{"compound": "Hf atom in an interstitial position near the boundary between monoclinic HfO2(001) and amorphous SiO2", "system": "1.1 Å from interface 2 in a-SiO2, bonded to 5 O for q = +4 and to 6 O for q = -2", "method": "DFT-r2SCAN", "remark": "one site in one model; shallow levels aren't counted; includes a wider rearrangement of the stack; the defect moves or rebonds away from this site", "thermodynamically stable charge state at EF = E_VBM of monoclinic HfO2 [e]": 4, "stable charge state at EF = E_CBM of monoclinic HfO2 [e]": 0.00}